Calculated properties

ScGa3Al2P6 in P3m1 | DFT (PBEsol) | wavenumber of the lowest-lying optical phonon at the Brillouin zone centre (negative if imaginary): 20.25 cm^-1 | ε∞ (isotropic average): 9.851
SrGeTi2O6 in P4mm, #99 | GW (G0W0 from PBE) | calculated minimum direct energy gap: 4.094 eV
TiWO5 in I4mm, #107 | SevenNet-l3i5 (machine-learned potential) (remark: without LO-TO splitting) | ω_max(Γ): 958 cm^-1
RuCoNi in P3m1, #156 | DFT (PBE) | lattice parameter along the a axis: 2.593 angstrom | cell parameter along the c axis: 6.215 angstrom | mass per unit volume: 10.03 g/cc | average nearest-neighbor distance: 2.523 angstrom